Simulation summary

Compound & Symmetry & Method & Result \\
\hline
MnInIBr4 & C2/m & r2SCAN+U+rVV10 & number of electrons in occupied 3d states per Mn atom 5.2; DOS-weighted average of E − E$_{VBM}$ over occupied Mn 3d states -3.54 eV; number of electrons in occupied 5s states per In atom 0.9; DOS-weighted average of E − E$_{VBM}$ over occupied In 5s states -6.33 eV; number of electrons in occupied 5p states per In atom 1.4; number of electrons in occupied 5p states per I atom 5.5 \\
Sc5Al2Bi2 & Cmce & r²SCAN & number of electrons in occupied 3d states per Sc atom 1.8; centre of gravity of the occupied Sc 3d states with respect to the Fermi energy -1.53 eV; number of electrons in occupied 3p states per Al atom 2.8; centre of gravity of the occupied Al 3p states with respect to the Fermi energy -1.80 eV; number of electrons in occupied 6s states per Bi atom 1.7; centre of gravity of the occupied Bi 6s states with respect to the Fermi energy -11.18 eV \\
Li$_{2}$YIn & Fm-3m & r²SCAN & number of electrons in occupied 4d states per Y atom 2.2; centre of gravity of the occupied Y 4d states with respect to the Fermi energy -1.40 eV; number of electrons in occupied 5s states per In atom 1.2; centre of gravity of the occupied In 5s states with respect to the Fermi energy -5.66 eV; number of electrons in occupied 5p states per In atom 3.1; centre of gravity of the occupied In 5p states with respect to the Fermi energy -1.53 eV \\
(NH$_{4}$)$_{2}$Cu(PO$_{3}$F)$_{2}$·2H$_{2}$O & C2/m & r2SCAN+U+rVV10 & number of electrons in occupied 2p states per N atom 4.2; DOS-weighted average of E − E$_{VBM}$ over occupied N 2p states -7.56 eV; number of electrons in occupied 1s states per H atom 0.4; DOS-weighted average of E − E$_{VBM}$ over occupied H 1s states -7.64 eV; number of electrons in occupied 3d states per Cu atom 9.1; DOS-weighted average of E − E$_{VBM}$ over occupied Cu 3d states -3.16 eV \\